First-principles data

* MgScY₂ (Imm2): r2SCAN meta-GGA magnitude of e²qQ/h at the Mg site 0.508 MHz, position of the highest-frequency peak in the magnesium NQR spectrum 0.146 MHz
* CrNiN₂ (I4̄2d): r2SCAN meta-GGA magnitude of e²qQ/h at the Cr site 3.62 MHz, position of the highest-frequency peak in the chromium NQR spectrum 1.81 MHz, principal component of the electric field gradient at the nitrogen site -1.35 ×10²¹ V/m², (Vxx − Vyy)/Vzz at the N site 0.67, magnitude of e²qQ/h at the N site 0.669 MHz, position of the highest-frequency peak in the nitrogen NQR spectrum 0.614 MHz
* AgCuRb₄P₂ (C2/m): r2SCAN+rVV10 magnitude of e²qQ/h at the Cu site 52.5 MHz, position of the highest-frequency peak in the copper NQR spectrum 26.2 MHz, principal component of the electric field gradient at the silver site -23.9 ×10²¹ V/m², (Vxx − Vyy)/Vzz at the Ag site 0.07, principal component of the electric field gradient at the phosphorus site 2.38 ×10²¹ V/m², (Vxx − Vyy)/Vzz at the P site 0.08
* Ba₂OsO₆H (Cm): r2SCAN meta-GGA magnitude of e²qQ/h at the H site 0.278 MHz, position of the highest-frequency peak in the hydrogen NQR spectrum 0.210 MHz
* AlRu₂Si (P4/mmm): r2SCAN meta-GGA magnitude of e²qQ/h at the Al site 3.29 MHz, position of the highest-frequency peak in the aluminum NQR spectrum 0.986 MHz, principal component of the electric field gradient at the silicon site 1.12 ×10²¹ V/m², (Vxx − Vyy)/Vzz at the Si site 0.00
* Hf₂MoO₁₂P₂ (Pbcn): r2SCAN meta-GGA magnitude of e²qQ/h at the Mo site 0.797 MHz, position of the highest-frequency peak in the molybdenum NQR spectrum 0.231 MHz, principal component of the electric field gradient at the phosphorus site 0.47 ×10²¹ V/m², (Vxx − Vyy)/Vzz at the P site 0.79
* W₃HfRb₂O₁₂ (R3̄m): r2SCAN meta-GGA magnitude of e²qQ/h at the Hf site 293 MHz, position of the highest-frequency peak in the hafnium NQR spectrum 62.7 MHz, principal component of the electric field gradient at the tungsten site -27.0 ×10²¹ V/m², (Vxx − Vyy)/Vzz at the W site 0.30
* In₃Y₅S (P6₃/mcm): r2SCAN meta-GGA magnitude of e²qQ/h at the S site 2.82 MHz, position of the highest-frequency peak in the sulfur NQR spectrum 1.41 MHz
* Sc2AlSi2 (P4/mbm): r2SCAN meta-GGA magnitude of e²qQ/h at the Al site 1.34 MHz, position of the highest-frequency peak in the aluminum NQR spectrum 0.401 MHz, principal component of the electric field gradient at the silicon site -2.82 ×10²¹ V/m², (Vxx − Vyy)/Vzz at the Si site 0.23
* Mo₄AlSe₈ (F4̄3m): r2SCAN meta-GGA magnitude of e²qQ/h at the Mo site 1.29 MHz, position of the highest-frequency peak in the molybdenum NQR spectrum 0.361 MHz
* Ba5Ga6H2 (P-3c1): r2SCAN meta-GGA magnitude of e²qQ/h at the H site 0.0036 MHz, position of the highest-frequency peak in the hydrogen NQR spectrum 0.0027 MHz
* C₁₄H₂₈N₂O₁₂Zn (P1̄): r2SCAN+rVV10 magnitude of e²qQ/h at the Zn site 14.0 MHz, position of the highest-frequency peak in the zinc NQR spectrum 4.07 MHz
* BiCuBaSb (P4/nmm): r2SCAN+rVV10 magnitude of e²qQ/h at the Cu site 3.48 MHz, position of the highest-frequency peak in the copper NQR spectrum 1.74 MHz, principal component of the electric field gradient at the bismuth site -93.9 ×10²¹ V/m², (Vxx − Vyy)/Vzz at the Bi site 0.00, magnitude of e²qQ/h at the Bi site 959 MHz, position of the highest-frequency peak in the bismuth NQR spectrum 160 MHz
* Al₃PdCa₂ (R3̄m): r2SCAN meta-GGA magnitude of e²qQ/h at the Pd site 2.61 MHz, position of the highest-frequency peak in the palladium NQR spectrum 0.783 MHz, principal component of the electric field gradient at the aluminum site 0.83 ×10²¹ V/m², (Vxx − Vyy)/Vzz at the Al site 0.99, magnitude of e²qQ/h at the Al site 2.96 MHz, position of the highest-frequency peak in the aluminum NQR spectrum 0.784 MHz
* RhZrHf₂ (P4/mmm): r2SCAN meta-GGA magnitude of e²qQ/h at the Zr site 21.8 MHz, position of the highest-frequency peak in the zirconium NQR spectrum 6.54 MHz, principal component of the electric field gradient at the rhodium site -2.63 ×10²¹ V/m², (Vxx − Vyy)/Vzz at the Rh site 0.00
* CoSr₂B₁₀ (Pbam): r2SCAN meta-GGA magnitude of e²qQ/h at the Co site 110 MHz, position of the highest-frequency peak in the cobalt NQR spectrum 23.5 MHz